- bare Ru(0001) slab, reaction Hf(NMe2)4 → C8H23HfN4* + H* (by C-H scission; Hf(NMe2)4 = tetrakis(dimethylamido)hafnium) at a full inhibitor layer of N,N-dimethylaniline (bound by PhNMe2 → C8H10N* + ½ H2; 1.9 per nm²), less one molecule per cell,, A = 1.57 nm², P = 10 Pa: transition-state theory on rev-vdW-DF2//r2SCAN+rVV10 (remark: not checked against measurements; with estimated vibrations) Arrhenius parameter Ea for the rate constant from the adsorbed state at 250 °C 0.35 eV, lg(k/s⁻¹) for the reaction starting from the adsorbed state, 250 °C 9.7, log kb (base 10, backward reaction, s⁻¹) at 250 °C 7.0, log10 of the fraction of impinging molecules that react at 250 °C 0.0
- NH₂/NH-terminated amorphous Si₃N₄ (4.3 NH₂/nm², 4.3 NH/nm²), reaction N-H* + Hf(OiPr)4 → N-Hf(OiPr)3* + iPrOH (Hf(OiPr)4 = tetraisopropoxohafnium) at a full inhibitor layer of acetylacetone (enol) (bound by Hacac + NH2* → C5H7O2* + NH3; 3.4 per nm²), less one molecule per cell,, A = 1.16 nm², P = 10 Pa: transition-state theory on rev-vdW-DF2//r2SCAN+rVV10 (remark: not checked against measurements; crowded by its periodic images; from a constrained structure, not a true saddle; its edge-sharing tetrahedra may be unusually reactive; one patch of a glass that a learned potential made; the slab has a lower form; with estimated vibrations) Arrhenius parameter Ea for the rate constant from the adsorbed state at 250 °C 2.98 eV, lg(k/s⁻¹) for the reaction starting from the adsorbed state, 250 °C -15.6
- bare Mo(110) slab, reaction [C4H9S]* + HfCl4 → Cl* + [C4H9S]HfCl3* at a full inhibitor layer of butanethiol (bound by BuSH → C4H9S* + ½ H2; 5.9 per nm²), less one molecule per cell,, A = 1.54 nm², P = 10 Pa: transition-state theory on rev-vdW-DF2//r2SCAN+rVV10 (remark: not checked against measurements; from a constrained structure, not a true saddle; the top may be a constrained point on the way into the layer; with estimated vibrations) Arrhenius parameter Ea for the rate constant from the adsorbed state at 250 °C 1.90 eV, lg(k/s⁻¹) for the reaction starting from the adsorbed state, 250 °C -5.5, log kb (base 10, backward reaction, s⁻¹) at 250 °C -10.2, log10 of the fraction of impinging molecules that react at 250 °C -19.3
- bare W(110) slab, reaction Ru(EtCp)2 → C14H17Ru* + H* (by C-H scission; Ru(EtCp)2 = bis(ethylcyclopentadienyl)ruthenium) at a full inhibitor layer of acetylacetone (enol) (bound by Hacac → C5H7O2* + ½ H2; 2.7 per nm²), A = 1.48 nm², P = 10 Pa: transition-state theory on optB88-vdW//r2SCAN+rVV10 (remark: not checked against measurements; an unconfirmed saddle; with estimated vibrations) Arrhenius parameter Ea for the rate constant from the adsorbed state at 250 °C 1.80 eV, lg(k/s⁻¹) for the reaction starting from the adsorbed state, 250 °C -4.7, log kb (base 10, backward reaction, s⁻¹) at 250 °C 9.3, log10 of the fraction of impinging molecules that react at 250 °C -14.8
- NiAl (110), bare, reaction [C6H6N]* + HfCl4 → Cl* + [C6H6N]HfCl3 at a full inhibitor layer of aniline (bound by aniline → C6H6N* + ½ H2; 4.3 per nm²), less one molecule per cell,, A = 0.92 nm², P = 10 Pa: transition-state theory on optB88-vdW//r2SCAN+rVV10 (remark: not checked against measurements; from a constrained structure, not a true saddle; with estimated vibrations) Arrhenius parameter Ea for the rate constant from the adsorbed state at 250 °C 0.49 eV, lg(k/s⁻¹) for the reaction starting from the adsorbed state, 250 °C 8.4, log kb (base 10, backward reaction, s⁻¹) at 250 °C 5.8, log10 of the fraction of impinging molecules that react at 250 °C -1.7
- amorphous SiO₂ dried to 1.4 free OH per nm², with strained Si atoms exposed, reaction PH2(tBu) → C4H10P* + H* (by P-H scission, with the H going to the surface's O, opening one of the surface's Si-O bonds; PH2(tBu) = (tert-butyl)phosphine), A = 1.45 nm², P = 10 Pa: transition-state theory on r2SCAN+rVV10 (remark: this method missed its lab check on sticking probabilities; one patch of a glass that a learned potential made; the slab has a lower form) Arrhenius parameter Ea for the rate constant from the adsorbed state at 250 °C 0.93 eV, log10 of the forward prefactor in s⁻¹ at 250 °C, with the adsorbed state as the initial state 13.1, lg(k/s⁻¹) for the reaction starting from the adsorbed state, 250 °C 4.1, log kb (base 10, backward reaction, s⁻¹) at 250 °C 3.4, log10 of the forward rate per site in s⁻¹ at 250 °C, ignoring the reverse reaction 2.0
- amorphous HfO₂ with 6.7 OH per 100 Å² of surface, reaction [C2H5O]* + Hf(NMe2)4 → NMe2* + [C2H5O]Hf(NMe2)3 (Hf(NMe2)4 = tetrakis(dimethylamido)hafnium) at a full inhibitor layer of ethanol (bound by EtOH + OH* → C2H5O* + H2O; 5.9 per nm²), A = 1.19 nm², P = 10 Pa: transition-state theory on r2SCAN+rVV10 (remark: not checked against measurements; from a constrained structure, not a true saddle; one patch of a glass that a learned potential made; with estimated vibrations) Arrhenius parameter Ea for the rate constant from the adsorbed state at 250 °C 2.54 eV, log10 of the forward prefactor in s⁻¹ at 250 °C, with the adsorbed state as the initial state 7.5, lg(k/s⁻¹) for the reaction starting from the adsorbed state, 250 °C -17.0, log kb (base 10, backward reaction, s⁻¹) at 250 °C -5.1, log10 of the fraction of impinging molecules that react at 250 °C -29.1
- bare Cu(111) slab, reaction HfCp(NMe2)3 → Hf(C5H5)(NMe2)2* + NMe2* (HfCp(NMe2)3 = (cyclopentadienyl)tris(dimethylamido)hafnium) at a full inhibitor layer of benzotriazole (bound by benzotriazole → C6H4N3* + ½ H2; 4.7 per nm²), A = 1.48 nm², P = 10 Pa: transition-state theory on rev-vdW-DF2//r2SCAN+rVV10 (remark: not checked against measurements; a surface atom is drawn up, over an unknown barrier; from a constrained structure, not a true saddle; with estimated vibrations) Arrhenius parameter Ea for the rate constant from the adsorbed state at 250 °C 3.56 eV, lg(k/s⁻¹) for the reaction starting from the adsorbed state, 250 °C -24.5, log10 of the fraction of impinging molecules that react at 250 °C -39.3